Simulation summary

[HSE06 ΔSCF on r²SCAN+rVV10 geometries] (101) surface of α-cristobalite SiO₂ with a single-silanol density of 4.9 nm⁻², N atom (in C3H9NSi; bonded to 2 C and Si; accepting an H bond from O) of the adsorbed product of the step O-SiMe2(NMe2)* + H → O-SiMe(NMe2)* + CH4 (earlier: SiMe2(NMe2)2 binds at O-H and loses NMe2 as HNMe2), coverage 0.61 per nm² (remark: not checked against measurements; the product may have lower forms): N 1s BE shift referenced to N attached to 2 C and one Si in BDMADMS vapor = 0.92 eV